Compound  Symmetry  System  Method  Remark  Result
BCHf  P6̄m2  -  DFT-PBEsol  -  density of states within about 0.4 eV of the Fermi level 0.316 states/eV per atom
iridium germanide (IrGe₂)  Fm3̄m  -  PET-OMAD-S (machine-learned potential)  -  lowest optical phonon at the zone centre (negative if imaginary) 168.5 cm⁻¹
intermetallic Sc₅CoGa₄  P4/mmm  (110) surface, 6.8 Å thick layer  DFT (r2SCAN)  -  mean distance to the nearest neighbour 2.825 Å; distance between the film's outermost nuclei 4.757 Å; shortest distance between two atoms 2.572 Å
lutetium iridium oxide (Lu₆IrO₁₂)  R3̄  -  hybrid DFT (HSE06)  -  calculated band gap 2.0 eV
Ga4Al4N7As  Cm  -  DFT (LDA)  -  density of states within about 0.4 eV of the Fermi level 0.039 states/eV per atom
hafnium tin selenide (Hf₂SnSe₆)  P3̄1m  2D sheet, 3-layer  DFT (LDA)  -  electron affinity 5.9 eV
PdSe (palladium(II) selenide)  P4₂/mmc  (101) surface, 12.7 Å thick layer  r2SCAN+SOC  -  density of states within about 0.2 eV of the Fermi level 0.153 states/eV per atom
nickel gold indium antimonide (Ni₂AuInSb)  P3m1  Bi_{Sb}, 1 of 6 replaced  DFT-PBEsol  -  density of states within about 0.4 eV of the Fermi level 0.440 states/eV per atom
potassium barium thorium sulfide (K₂BaThS₄)  P2/m  neutral Baᵢ, supercell size: 32 atoms  DFT (r2SCAN)  doubtful: the moment doesn't fit the electron count, so bands are partly filled on this k-mesh  net spin moment of the cell 1.445 μB; largest spin moment on one atom 0.212 μB
Sc4Co3Cu  P4/mmm  -  N12  -  density of states within about 0.4 eV of the Fermi level 0.645 states/eV per atom; spin polarisation near the Fermi level 0.82 %; largest spin moment on one atom 0.140 μB
intermetallic ZrCd₃  Pm3̄m  (111) surface, 7.5 Å thick layer  DFT (r2SCAN)  -  surface energy 1.2 J/m2
GeSi₁₀Sn  P3m1  Mg_{Sn}, 1 of 4 replaced  MACE-MPA-0 (machine-learned potential)  -  substitution energy 0.5 eV
Rb2Cd2OSe2  C2/m  neutral Cd vacancy, 28-atom cell  hybrid DFT (HSE06)  doubtful: the moment doesn't fit the electron count, so bands are partly filled on this k-mesh  calculated widest gap near the Fermi level 1.358 eV; calculated gap between filled and empty levels 0.000 eV; net spin moment of the cell 1 μB; largest spin moment on one atom 0.852 μB
Pt2AgZn2  P4/mbm  (100) surface, 7.3 Å film  SCAN+rVV10  -  density of states within about 0.2 eV of the Fermi level 0.271 states/eV per atom
tungsten gallium aluminum germanide (W₃GaAl₃Ge₂)  C2  neutral V_{Al} (next to 3 Ga, 2 Ge and 5 W), supercell size: 27 atoms  DFT (r2SCAN)  -  density of states within about 0.4 eV of the Fermi level 0.277 states/eV per atom
intermetallic Sc₃RhZn₈  Cm  neutral V_{Sc} (next to 1 Rh, 3 Sc and 12 Zn), supercell size: 36 atoms  r2SCAN+SOC  -  density of states within about 0.4 eV of the Fermi level 0.454 states/eV per atom